Simulation summary

* low-density non-crystalline InGaZnO$_{4}$ (mass density 4.75 g/cm³), In atom (with a share of the trapped electrons; neighbours O at 2.04, 2.10 and 2.10 Å; nearest metal Zn at 2.79 Å; 1.73 Å from the defect) at an O vacancy (charge 0; the missing O was bonded to 2 In and 1 Ga; nearest metals In at 1.7 Å, Ga at 1.7 Å, In at 1.8 Å, Zn at 3.4 Å and In at 3.8 Å): LAK ΔSCF on r2SCAN geometries (remark: not checked against measurements; a learned potential made the glass) core-level In 3d binding-energy shift (relative to its element's mean in the defect-free film) -0.18 eV